laitakarite (Bi<sub>4</sub>Se<sub>3</sub>) (space group R-3m) (+2% (10-10) biaxial strain) was studied in r²SCAN+D3(BJ), where its E(ε) − E(0) equals 3.893 meV atom⁻¹ and its mean in-plane normal stress in the tension-positive convention equals 0.893 GPa.
Cd<sub>6</sub>S<sub>2</sub>Se<sub>3</sub>Te (space group Cm) (-0.8% (001) biaxial strain) was studied in DFT (r2SCAN), where its E(ε) − E(0) equals 0.685 meV atom⁻¹ and its mean in-plane normal stress in the tension-positive convention equals -0.481 GPa.